At the SCAN level, the (11-20) surface plane of Ba$_{2}$NH [#164] (d$_{slab}$ = 9.6 Å) shows an E$_{vac}$ − E$_{CBM}$ of 1.01 eV.